| crystal | system | theory | remark | result |
|---|---|---|---|---|
| Sc_Mo defect in a free-standing 2H-MoS₂ monolayer | - | rev-vdW-DF2 | a lower bound, as the guest's own compounds aren't counted; not checked against measurements | formation energy when neutral (Mo-rich, with Sc from hcp Sc) 0.53 eV; formation energy when neutral (S-rich, with Sc from hcp Sc) -2.15 eV |
| amorphous Si3N4 with 4.3 NH2 and 4.3 NH per nm² | reaction N-H* + Hf(MeCp)2Me(OMe) → N-Hf(MeCp)2(OMe)* + CH4 (Hf(MeCp)2Me(OMe) = methoxo(methyl)bis(methylcyclopentadienyl)hafnium) at a full inhibitor layer of acetylacetone (enol) (bound by Hacac + NH2* → C5H7O2* + NH3; 3.4 per nm²), less one molecule per cell,, 1.16 nm² cell, gas at 10 Pa | transition-state theory on optB88-vdW//r²SCAN+rVV10 | not checked against measurements; an unconfirmed saddle; its edge-sharing tetrahedra may be unusually reactive; one patch of a glass that a learned potential made; the separated products may be too high; the slab has a lower form; with estimated vibrations | log10 of the net rate per site in s⁻¹, ignoring competing reactions (150 °C) -16.6; log10 of the net rate per site in s⁻¹, ignoring competing reactions (250 °C) -14.3; log10 of the net rate per site in s⁻¹, ignoring competing reactions (350 °C) -12.8 |